Computed values

## Al1 In2 P4 Y1 (space group No. 139)
PET-MAD-S 1.6 (machine-learned potential) results
single-crystal elastic constant C44: 31.01 GPa
Hill-averaged Poisson ratio: 0.293
aggregate compressional wave velocity V$_P$: 5.498 km/s
transverse acoustic velocity v$_T$ in polycrystalline form: 2.976 km/s
Debye temperature Θ$_D$ from the average sound velocity: 360.9 K